Computed values

Compound; System; Theory; Shortest bond length from Pb to ammonia [Å]; Longest bond length from Pb to ammonia [Å]
aqueous [Pb(NH3)5]²⁺ ion; roughly square pyramidal, singlet; B3LYP-D4/C-PCM with no outer waters; 2.494; 2.689